At the r2SCAN+rVV10 level, C20H22AuF6N2O6Sb [P-1] shows a Sb 5s electron count per atom (filled states) of 0.6, a Sb 5s-band center vs. VBM (occupied states) of -9.74 eV, a Sb 5p electron count per atom (filled states) of 0.8, a Sb 5p-band center vs. VBM (occupied states) of -6.62 eV, a C 2p electron count per atom (filled states) of 2.6 and a C 2p-band center vs. VBM (occupied states) of -5.32 eV.
At the r2SCAN level, Cm2B4O9 [P-1] shows a Cm 6d electron count per atom (filled states) of 1.1, a centroid of the occupied Cm 6d PDOS (VBM set to zero) of -3.50 eV, a Cm 5f electron count per atom (filled states) of 7.1, a centroid of the occupied Cm 5f PDOS (VBM set to zero) of -0.87 eV, a B 2p electron count per atom (filled states) of 1.0 and a B 2p-band center vs. VBM (occupied states) of -5.98 eV.
According to r2SCAN, YSc2Ga9 [P4/mmm] has a Ga 4p electron count per atom (filled states) of 2.0 and an EF-referenced center of mass of the occupied Ga 4p partial DOS of -3.66 eV.
According to r2SCAN, Ag7SbSe6 [R3] has an Ag 4d electron count per atom (filled states) of 9.8, an EF-referenced center of mass of the occupied Ag 4d partial DOS of -3.83 eV, a Sb 5s electron count per atom (filled states) of 1.6, an EF-referenced center of mass of the occupied Sb 5s partial DOS of -9.68 eV, a Sb 5p electron count per atom (filled states) of 2.5 and a Se 4p electron count per atom (filled states) of 4.7.
At the r2SCAN level, Mg5Ti [Pmma] shows a Ti 3d electron count per atom (filled states) of 3.1 and an EF-referenced center of mass of the occupied Ti 3d partial DOS of -1.01 eV.
At the r2SCAN level, TaSb3O8 [P1] shows a Ta 5d electron count per atom (filled states) of 2.3, a Ta 5d-band center vs. VBM (occupied states) of -4.17 eV, a Sb 5s electron count per atom (filled states) of 1.3, a Sb 5s-band center vs. VBM (occupied states) of -6.41 eV, a Sb 5p electron count per atom (filled states) of 1.3 and a Sb 5p-band center vs. VBM (occupied states) of -4.21 eV.
At the r2SCAN level, EuNiAl9 [P6_3/mmc] shows an Al 3p electron count per atom (filled states) of 2.1 and an EF-referenced center of mass of the occupied Al 3p partial DOS of -3.95 eV.
According to r2SCAN, Sc4NiAu2Zn [R-3m] has a Zn 3d electron count per atom (filled states) of 9.9 and an EF-referenced center of mass of the occupied Zn 3d partial DOS of -7.38 eV.
According to r2SCAN, La2MgPt4Sn3 [P-4m2] has a La 5d electron count per atom (filled states) of 2.1, an EF-referenced center of mass of the occupied La 5d partial DOS of -2.39 eV, a La 4f electron count per atom (filled states) of 0.2, an EF-referenced center of mass of the occupied La 4f partial DOS of -1.88 eV, a Pt 5d electron count per atom (filled states) of 9.1 and an EF-referenced center of mass of the occupied Pt 5d partial DOS of -3.40 eV.
At the r2SCAN level, LuMn6Sn6 [P6/mmm] shows a Sn 5s electron count per atom (filled states) of 1.5, an EF-referenced center of mass of the occupied Sn 5s partial DOS of -7.72 eV, a Sn 5p electron count per atom (filled states) of 3.0 and an EF-referenced center of mass of the occupied Sn 5p partial DOS of -3.31 eV.
According to r2SCAN+rVV10, Cs6CaCl8 [R-3] has a Cs 5p electron count per atom (filled states) of 6.0, a Cs 5p-band center vs. VBM (occupied states) of -6.08 eV, a Cl 3p electron count per atom (filled states) of 5.8 and a Cl 3p-band center vs. VBM (occupied states) of -0.66 eV.
At the r2SCAN level, wurtzite-stannite Li2CdGeS4 shows a Cd 4d electron count per atom (filled states) of 10, a Cd 4d-band center vs. VBM (occupied states) of -7.29 eV, a Ge 4s electron count per atom (filled states) of 1.2, a Ge 4s-band center vs. VBM (occupied states) of -9.56 eV, a Ge 4p electron count per atom (filled states) of 2.2 and a S 3p electron count per atom (filled states) of 4.9.
According to r2SCAN, WCrIr6 [P4/mmm] has a W 5d electron count per atom (filled states) of 4.8, an EF-referenced center of mass of the occupied W 5d partial DOS of -3.96 eV, a Cr 3d electron count per atom (filled states) of 4.9, an EF-referenced center of mass of the occupied Cr 3d partial DOS of -2.41 eV, an Ir 5d electron count per atom (filled states) of 7.9 and an EF-referenced center of mass of the occupied Ir 5d partial DOS of -3.77 eV.
According to r2SCAN, Sc2Ni12As7 [P-6] has a Sc 3d electron count per atom (filled states) of 2.0, an EF-referenced center of mass of the occupied Sc 3d partial DOS of -2.54 eV, a Ni 3d electron count per atom (filled states) of 8.9, an EF-referenced center of mass of the occupied Ni 3d partial DOS of -2.22 eV, an As 4s electron count per atom (filled states) of 1.6 and an EF-referenced center of mass of the occupied As 4s partial DOS of -12.77 eV.
According to r2SCAN, CaLaAgGa [F-43m] has a Ga 4s electron count per atom (filled states) of 1.4, an EF-referenced center of mass of the occupied Ga 4s partial DOS of -5.78 eV, a Ga 4p electron count per atom (filled states) of 2.7 and an EF-referenced center of mass of the occupied Ga 4p partial DOS of -1.15 eV.
At the r2SCAN level, Ni5AgZn6 [Cmmm] shows a Ni 3d electron count per atom (filled states) of 9.1, an EF-referenced center of mass of the occupied Ni 3d partial DOS of -1.76 eV, an Ag 4d electron count per atom (filled states) of 9.8, an EF-referenced center of mass of the occupied Ag 4d partial DOS of -5.82 eV, a Zn 3d electron count per atom (filled states) of 10 and an EF-referenced center of mass of the occupied Zn 3d partial DOS of -7.56 eV.
At the r2SCAN level, Sc2TiGa9 [P4/mmm] shows a Ga 4p electron count per atom (filled states) of 2.1 and an EF-referenced center of mass of the occupied Ga 4p partial DOS of -4.12 eV.
At the r2SCAN+rVV10 level, K6Na3AlSb4 [P6_3/mmc] shows a K 3p electron count per atom (filled states) of 6.0, a K 3p-band center vs. VBM (occupied states) of -14.72 eV, an Al 3p electron count per atom (filled states) of 2.2, a Sb 5s electron count per atom (filled states) of 1.7, a Sb 5s-band center vs. VBM (occupied states) of -7.97 eV and a Sb 5p electron count per atom (filled states) of 4.5.
According to r2SCAN, Hf4C2PS [P-6m2] has a S 3p electron count per atom (filled states) of 4.6 and an EF-referenced center of mass of the occupied S 3p partial DOS of -5.39 eV.
According to r2SCAN, MnPt14Ga [Amm2] has a Mn 3d electron count per atom (filled states) of 5.5, an EF-referenced center of mass of the occupied Mn 3d partial DOS of -2.94 eV, a Pt 5d electron count per atom (filled states) of 8.9, an EF-referenced center of mass of the occupied Pt 5d partial DOS of -3.36 eV, a Ga 4s electron count per atom (filled states) of 1.2 and an EF-referenced center of mass of the occupied Ga 4s partial DOS of -7.55 eV.
At the r2SCAN level, Sc5Ga2Sn2 [Cmce] shows a Sn 5s electron count per atom (filled states) of 1.5, an EF-referenced center of mass of the occupied Sn 5s partial DOS of -7.35 eV, a Sn 5p electron count per atom (filled states) of 3.2 and an EF-referenced center of mass of the occupied Sn 5p partial DOS of -2.01 eV.
At the r2SCAN+rVV10 level, Sr6Te3Se2S [C2/m] shows a S 3p electron count per atom (filled states) of 5.4 and a S 3p-band center vs. VBM (occupied states) of -1.93 eV.
According to r2SCAN, Ba2LaRuO6 [C2/m] has a Ru 4d electron count per atom (filled states) of 5.5, a Ru 4d-band center vs. VBM (occupied states) of -4.03 eV, an O 2p electron count per atom (filled states) of 5.0 and an O 2p-band center vs. VBM (occupied states) of -2.34 eV.
According to r2SCAN+rVV10, Fr2CuAsCl6 [Fm-3m] has a Cu 3d electron count per atom (filled states) of 9.8, a Cu 3d-band center vs. VBM (occupied states) of -1.19 eV, an As 4s electron count per atom (filled states) of 2.0, an As 4s-band center vs. VBM (occupied states) of -10.63 eV, an As 4p electron count per atom (filled states) of 2.3 and a Cl 3p electron count per atom (filled states) of 5.5.
At the r2SCAN level, K3ReH8 [I-42m] shows a K 3p electron count per atom (filled states) of 6.0, a K 3p-band center vs. VBM (occupied states) of -14.58 eV, a Re 5d electron count per atom (filled states) of 6.3, a Re 5d-band center vs. VBM (occupied states) of -2.73 eV, a H 1s electron count per atom (filled states) of 1.2 and a H 1s-band center vs. VBM (occupied states) of -3.66 eV.
According to r2SCAN, Mn4Co3Ni [I4/mmm] has a Mn 3d electron count per atom (filled states) of 5.7, an EF-referenced center of mass of the occupied Mn 3d partial DOS of -2.14 eV, a Co 3d electron count per atom (filled states) of 7.9, an EF-referenced center of mass of the occupied Co 3d partial DOS of -1.77 eV, a Ni 3d electron count per atom (filled states) of 8.7 and an EF-referenced center of mass of the occupied Ni 3d partial DOS of -2.41 eV.
At the r2SCAN level, MnCoNiSi [F-43m] shows a Si 3p electron count per atom (filled states) of 3.4 and an EF-referenced center of mass of the occupied Si 3p partial DOS of -5.14 eV.
According to r2SCAN, ZrNb2Sb [Cmcm] has a Zr 4d electron count per atom (filled states) of 3.3, an EF-referenced center of mass of the occupied Zr 4d partial DOS of -2.09 eV, a Nb 4d electron count per atom (filled states) of 4.2, an EF-referenced center of mass of the occupied Nb 4d partial DOS of -1.82 eV, a Sb 5s electron count per atom (filled states) of 1.4 and an EF-referenced center of mass of the occupied Sb 5s partial DOS of -10.57 eV.
At the r2SCAN+rVV10 level, C3H14N2O11S2U [P-1] shows a U 5f electron count per atom (filled states) of 2.6, a U 5f-band center vs. VBM (occupied states) of -1.62 eV, a C 2p electron count per atom (filled states) of 3.0, a C 2p-band center vs. VBM (occupied states) of -4.15 eV, an O 2p electron count per atom (filled states) of 4.8 and an O 2p-band center vs. VBM (occupied states) of -2.63 eV.
At the r2SCAN level, ZrTi2Te [Cmcm] shows a Te 5p electron count per atom (filled states) of 4.3 and an EF-referenced center of mass of the occupied Te 5p partial DOS of -5.44 eV.
According to r2SCAN+U, BaSrBiFeO6 [F-43m] has a Fe 3d electron count per atom (filled states) of 5.6, a Fe 3d-band center vs. VBM (occupied states) of -6.06 eV, an O 2p electron count per atom (filled states) of 5.2 and an O 2p-band center vs. VBM (occupied states) of -2.52 eV.
According to r2SCAN, Sr6Ga5 [Immm] has a Ga 4s electron count per atom (filled states) of 1.7, an EF-referenced center of mass of the occupied Ga 4s partial DOS of -5.73 eV, a Ga 4p electron count per atom (filled states) of 2.8 and an EF-referenced center of mass of the occupied Ga 4p partial DOS of -1.20 eV.